Simulation summary

PBE+D4 run on alpha-quartz silicon dioxide, (0001) face, 10.9 Å film (remark: doubtful: it includes the strain energy of another functional's geometry) finished: surface energy per unit area = 2.41 J/m2 [lab value: SiO2 (quartz, P3121): mean surface energy = 0.78 J/m² (powder)]
DFT-PBEsol run on aluminum, (311) face, 6.1 Å film finished: surface energy per unit area = 1.12 J/m2 [lab value: Al (Fm-3m): mean surface energy = 0.98 J/m² (crystal-vapor)]
PET-MAD-S 1.6 (machine-learned potential) run on SnGe₄STe₄ (R3m, rhombohedral), (112̄0) face, 6.3 Å film finished: surface energy per unit area = 0.43 J/m2
DFT-r2SCAN run on HfZrN₂ (P6̄m2, hexagonal), (112̄0) face, 6.3 Å film finished: surface energy per unit area = 2.56 J/m2
DFT-PBEsol run on demicheleite-(I) (bismuth sulfide iodide), (010) face, 8.4 Å film finished: surface energy per unit area = 0.32 J/m2
DFT-PBE run on Ge₂SiC (R3m, rhombohedral), (112̄0) face, 5.3 Å film (remark: doubtful: it includes the strain energy of another functional's geometry) finished: surface energy per unit area = 0.78 J/m2
RPBE run on L12 TiZn₃, (111) face, 13.4 Å film (remark: doubtful: it includes the strain energy of another functional's geometry) finished: surface energy per unit area = 1.57 J/m2
MACE-MPA-0 (machine-learned potential) run on TaNbN2 (Imm2), (100) surface, 7.4 Å film finished: surface energy per unit area = 2.57 J/m2